First-principles data

ordered NbW0.2Mo0.8 (#123) | DFT-PBEsol | DOS near EF (about ±0.2 eV): 0.638 states/eV per atom | shear modulus (VRH average): 86.53 GPa | Young's modulus (Voigt–Reuss–Hill average): 231.3 GPa | C11: 405.2 GPa | C12: 155.4 GPa | C13: 148.9 GPa